Calculated properties

VPd3 in P63/mmc was studied in DFT (LDA), where its net spin moment equals 0.00 μB per atom.
Within DFT-r2SCAN, rhombohedral Ga$_{2}$Al$_{5}$P$_{6}$As in R3m, #160 (P = 1 GPa) is found to have a hole effective mass m$_{h}$* harmonically averaged over directions of 0.400 m_e.